Within HSEsol, LiLaCdTeO6 in Pc is found to have a formation energy of -2.01 eV/atom.
NiCrTe4 in C2/m was studied in r²SCAN+rVV10, where its formation energy equals -0.28 eV/atom.
Within r²SCAN, Ti5C3N in R3m is found to have a formation energy of -1.11 eV/atom.
Within HSE, Cu7HfGeMo3O20 in P1 is found to have a formation energy of -1.49 eV/atom.
Within HSE, SmHfTaO6 in P212121 is found to have a formation energy of -3.44 eV/atom.
tungsten phosphide in I41md was studied in r²SCAN, where its formation energy equals -0.38 eV/atom.
Within GGA-PBEsol, TaVC2 in R-3m is found to have a formation energy of -0.57 eV/atom.
GaReO5 in P212121 was studied in r²SCAN, where its formation energy equals -1.77 eV/atom.
Within r²SCAN, SrIr4Zn8 in I4/mmm is found to have a formation energy of -0.33 eV/atom.
ordered W0.8Mo0.2 in I4/m was studied in r²SCAN, where its formation energy equals 0.00 eV/atom.
LiTcP in P4/nmm was studied in GGA-PBEsol, where its formation energy equals -0.56 eV/atom.
Within r²SCAN, thorium monocarbide in P63/mmc is found to have a formation energy of -0.30 eV/atom. Experiment gives ThC (cubic, Fm-3m) a formation enthalpy of -125.5 kJ/mol (298 K).